Calculated properties

Formula & Symmetry & Functional & Longitudinal wave speed cL in a polycrystal [km/s] & Transverse acoustic velocity vT in polycrystalline form [km/s] & ΘD (elastic) [K] \\
\hline
triclinic Ti3Rh3Pt3Cu2Pd & P-1 & GGA-PBEsol & 5.535 & 3.001 & 415.3 \\